First-principles data

| compound | space group | system | functional | distance from the Sn atom to its nearest neighbour, Ge (charge +4) [Å] | displacement of the Sn atom from the lattice site (charge +4) [Å] | distance from the Sn atom to its nearest neighbour, Ge (charge +2) [Å] | displacement of the Sn atom from the lattice site (charge +2) [Å] | distance from the Sn atom to its nearest neighbour, Ge (charge 0) [Å] | displacement of the Sn atom from the lattice site (charge 0) [Å] |
|---|---|---|---|---|---|---|---|---|---|
| ordered GeSe₀.₇₅S₀.₂₅ | No. 2 | Sn replacing Se (Sn_{Se}), an ordered alloy, on the 2i site with 3 Ge neighbours at a mean 2.57 Å | DD-RSH-CAM | 2.70 | 1.74 | 2.69 | 0.69 | 2.70 | 0.17 |